DFT results

[a photovoltaic cell's simulation (drift-diffusion, with HSE06's gap and AMSET on r2SCAN's bands)] Al2 As1 Cu1 Se2 (I-4m2, No. 119): power conversion efficiency under 638 nm laser illumination = 46.3 %, fill factor under 638 nm laser illumination = 73 %, short-circuit current per unit incident power under 638 nm laser illumination = 483 mA/W, open-circuit voltage (V_OC) at a laser wavelength of 638 nm = 1.31 V
[a photovoltaic cell's simulation (drift-diffusion, with HSE06's gap and AMSET on r2SCAN's bands)] Ga3 S6 Y1 (R-3, No. 148): power conversion efficiency under 638 nm laser illumination = 0.00 %
[a photovoltaic cell's simulation (drift-diffusion, with HSE06's gap and AMSET on r2SCAN's bands)] InGeSe (R-3m): power conversion efficiency under 638 nm laser illumination = 14.8 %, fill factor under 638 nm laser illumination = 71 %, short-circuit current per unit incident power under 638 nm laser illumination = 490 mA/W, open-circuit voltage (V_OC) at a laser wavelength of 638 nm = 0.43 V
[a photovoltaic cell's simulation (drift-diffusion, with HSE06's gap and AMSET on r2SCAN's bands)] As4 Se8 Si1 (F-43m, No. 216): power conversion efficiency under 638 nm laser illumination = 21.3 %, fill factor under 638 nm laser illumination = 75 %, short-circuit current per unit incident power under 638 nm laser illumination = 506 mA/W, open-circuit voltage (V_OC) at a laser wavelength of 638 nm = 0.56 V
[a photovoltaic cell's simulation (drift-diffusion, with HSE06's gap and AMSET on r2SCAN's bands)] Sr3GeO (Pnma): power conversion efficiency under 638 nm laser illumination = 13.7 %, fill factor under 638 nm laser illumination = 69 %, short-circuit current per unit incident power under 638 nm laser illumination = 509 mA/W, open-circuit voltage (V_OC) at a laser wavelength of 638 nm = 0.39 V
[a photovoltaic cell's simulation (drift-diffusion from r2SCAN and HSE06, with an input set by hand)] Bi2 Cd1 O5 (Pbca, No. 61), light: 638, lifetime: 1, gap: HSE06, bands: semilocal, shift: -0.17 (remark: with an input set by hand): power conversion efficiency under 638 nm laser illumination = 21.7 %, open-circuit voltage (V_OC) at a laser wavelength of 638 nm = 0.77 V, short-circuit current per unit incident power under 638 nm laser illumination = 425 mA/W, fill factor under 638 nm laser illumination = 66 %
[a photovoltaic cell's simulation (drift-diffusion, with HSE06's gap and AMSET on r2SCAN's bands)] half-Heusler ZrPdGe: power conversion efficiency under 638 nm laser illumination = 13.17 %, fill factor under 638 nm laser illumination = 69 %, short-circuit current per unit incident power under 638 nm laser illumination = 464 mA/W, open-circuit voltage (V_OC) at a laser wavelength of 638 nm = 0.41 V
[a photovoltaic cell's simulation (drift-diffusion, with HSE06's gap and AMSET on r2SCAN's bands)] Ag2I3Br (P-1): power conversion efficiency under 638 nm laser illumination = 41.3 %, fill factor under 638 nm laser illumination = 81 %, short-circuit current per unit incident power under 638 nm laser illumination = 507 mA/W, open-circuit voltage (V_OC) at a laser wavelength of 638 nm = 1.01 V
[a photovoltaic cell's simulation (drift-diffusion, with HSE06's gap and AMSET on r2SCAN's bands)] Te4 Tl1 Y1 (P4/nbm, No. 125): power conversion efficiency under 638 nm laser illumination = 1.22 %, fill factor under 638 nm laser illumination = 36 %, short-circuit current per unit incident power under 638 nm laser illumination = 506 mA/W, open-circuit voltage (V_OC) at a laser wavelength of 638 nm = 0.07 V
[a photovoltaic cell's simulation (drift-diffusion, with HSE06's gap and AMSET on r2SCAN's bands)] Bi1 I1 In2 Se4 (Pnma, No. 62): power conversion efficiency under 638 nm laser illumination = 37.8 %, fill factor under 638 nm laser illumination = 71 %, short-circuit current per unit incident power under 638 nm laser illumination = 435 mA/W, open-circuit voltage (V_OC) at a laser wavelength of 638 nm = 1.22 V
[a photovoltaic cell's simulation (drift-diffusion, with HSE06's gap and AMSET on r2SCAN's bands)] Au2 Br1 I3 (P-1, No. 2): power conversion efficiency under 638 nm laser illumination = 11.7 %, fill factor under 638 nm laser illumination = 66 %, short-circuit current per unit incident power under 638 nm laser illumination = 513 mA/W, open-circuit voltage (V_OC) at a laser wavelength of 638 nm = 0.35 V
[a photovoltaic cell's simulation (drift-diffusion, with HSE06's gap and AMSET on r2SCAN's bands)] gamma-B: power conversion efficiency under 638 nm laser illumination = 0.00 %
[a photovoltaic cell's simulation (drift-diffusion, with HSE06's gap and AMSET on r2SCAN's bands)] Bi1 Ge1 Te3 (R-3, No. 148), light: 638, lifetime: 1, gap: HSE06, bands: semilocal: power conversion efficiency under 638 nm laser illumination = 1.16 %, open-circuit voltage (V_OC) at a laser wavelength of 638 nm = 0.06 V, short-circuit current per unit incident power under 638 nm laser illumination = 515 mA/W, fill factor under 638 nm laser illumination = 35 %
[a photovoltaic cell's simulation (drift-diffusion, with HSE06's gap and AMSET on r2SCAN's bands)] Bi3 In1 Se6 (Pm, No. 6), light: 638, lifetime: 1, gap: HSE06, bands: semilocal: power conversion efficiency under 638 nm laser illumination = 9.4 %, open-circuit voltage (V_OC) at a laser wavelength of 638 nm = 0.30 V, short-circuit current per unit incident power under 638 nm laser illumination = 511 mA/W, fill factor under 638 nm laser illumination = 62 %
[a photovoltaic cell's simulation (drift-diffusion, with HSE06's gap and AMSET on r2SCAN's bands)] Be1 Cd4 Te5 (I-4, No. 82): power conversion efficiency under 638 nm laser illumination = 53.2 %, fill factor under 638 nm laser illumination = 82 %, short-circuit current per unit incident power under 638 nm laser illumination = 501 mA/W, open-circuit voltage (V_OC) at a laser wavelength of 638 nm = 1.29 V
[a photovoltaic cell's simulation (drift-diffusion, with HSE06's gap and AMSET on r2SCAN's bands)] CaPbTe2 (R-3m), light: 638, lifetime: 1, gap: HSE06, bands: semilocal: power conversion efficiency under 638 nm laser illumination = 32.43 %, open-circuit voltage (V_OC) at a laser wavelength of 638 nm = 0.83 V, short-circuit current per unit incident power under 638 nm laser illumination = 486 mA/W, fill factor under 638 nm laser illumination = 81 %
[a photovoltaic cell's simulation (drift-diffusion, with HSE06's gap and AMSET on r2SCAN's bands)] As2Se3 (C2/m): power conversion efficiency under 638 nm laser illumination = 25.2 %, fill factor under 638 nm laser illumination = 77 %, short-circuit current per unit incident power under 638 nm laser illumination = 514 mA/W, open-circuit voltage (V_OC) at a laser wavelength of 638 nm = 0.64 V